{"compound": "amorphous phase of InGaZnO4 (3 K/ps quench)", "system": "Ga atom (bonded to 4 O at 1.80 to 1.85 Å), quenched sample no. 4, free of defects", "method": "LAK on r2SCAN geometries", "remark": "such values missed their lab check; a learned potential made the glass", "⁷¹Ga quadrupolar coupling constant C_Q [MHz]": 10.8}